DFT results

MS-PBEl predicts that neutral Sc_Pt in intermetallic Sc4Pt2AgZn in R-3m, no. 166 (cell size N_atoms = 32) has an electronic DOS in a window of about ±0.4 eV centered on the Fermi energy of 0.710 states/eV per atom.

SG4 predicts that Ti substituting for Sc (5-fold site) in Sc5Te3 in P63/mcm (1 in 20) has an electronic DOS in a window of about ±0.4 eV centered on the Fermi energy of 0.911 states/eV per atom.

PBEsol gives Y_Sc (next to 2 Cu and 10 Ga) in intermetallic Sc3Cu2Ga9 in C2/m, no. 12 (1-in-6 replacement) an electronic DOS in a window of about ±0.4 eV centered on the Fermi energy of 0.341 states/eV per atom.

r2SCAN gives Zn_Ga (site 3 of 3) in intermetallic HfNi6Ga6 in C2/m, no. 12 (1-in-12 replacement) an electronic DOS in a window of about ±0.4 eV centered on the Fermi energy of 0.552 states/eV per atom.